crystal  symmetry  case  theory  remark  result
monoclinic AlIn₄P₃Sb₂  Cm, No. 8  Te-on-Sb substitution (next to 3 Al and 1 In), on 1 of 6 sublattice sites  PBEsol  -  substitution energy 0.16 eV
orthorhombic hafnium nickel silicide HfNiSi₂  Pmn2₁, No. 31  (100) slab, 3.8-Å-thick slab  PBEsol  -  mean distance to the nearest neighbour 2.385 Å; distance between the film's outermost nuclei 2.302 Å; shortest distance between two atoms 2.278 Å
Sn2Ge2S3Te  Pm  -  rev-vdW-DF2  -  volume 25.1 Å³ per atom
orthorhombic barium copper oxide Ba₂CuO₃  Immm, No. 71  (001) slab, 6.5-Å-thick slab  PBEsol+U  -  work function 1.74 eV
hexagonal tantalum niobium nitride TaNbN₂  P6̄, No. 174  B-on-N substitution, on 1 of 18 sublattice sites  r2SCAN  -  substitution energy 2.80 eV
monoclinic indium gallium aluminum selenide InGaAl₂Se₆  Cm, No. 8  Ge-on-Al substitution (4-fold site), x_Ge = 25%  r2SCAN  -  lattice constant a 16.80 Å; lattice constant b 3.839 Å; lattice constant c 10.71 Å; mean distance from the doped site to its 4 nearest neighbours 2.503 Å; change in volume per atom 1.007 %
monoclinic AlGa₂As₂Sb  Cm, No. 8  Ge-on-Sb substitution, on 1 of 6 sublattice sites  LAK  -  calculated widest gap near the Fermi level 1.016 eV; calculated gap between filled and empty levels 0.000 eV
anti-CdCl2-type Cs2O  R-3m  F substituting for O, under +2% of biaxial strain in the (0001) plane, 14.3% F  LDA  doubtful: it relaxed to a cell whose proportions differ from the given one's by over 8%  net spin moment of the cell 0.750 μB; largest spin moment on one atom 0.068 μB
Ti2Co3Ga  P63/mmc  -  SevenNet-0 (machine-learned potential)  -  bulk modulus 187 GPa
cubic Zr₆PbSnO₈F₁₂  F4̄3m, No. 216  -  PBE  doubtful: it includes the strain energy of another functional's geometry  energy of mixing from PbZr3O4F6 and SnZr3O4F6 in the Fm-3m structure -0.093 meV/atom
umangite (Cu₃Se₂)  -  (100) slab, 9.4-Å-thick slab  PBEsol  -  surface energy 1.15 J/m²
AgCuNiSn  -  (110) film, about 9 Å thick  PBEsol  -  density of states within about 0.2 eV of the Fermi level 0.462 states/eV per atom